At the DFT (r2SCAN) level, SrAgP2O7 (space group #14) shows a VB1–VB2 splitting in the spin channel of the VBM of 0.03 eV. At the r2SCAN+rVV10 level, BaZnMnSe3 (space group #63) shows a VB1–VB2 splitting in the spin channel of the VBM of 0.00 eV. At the r2SCAN+rVV10 level, KTlAgCl6 (space group C2) shows a VB1–VB2 splitting in the spin channel of the VBM of 0.22 eV. According to r2SCAN+U, buetschliite-type K2Mn(SeO3)2 has a VB1–VB2 splitting in the spin channel of the VBM of 0.24 eV.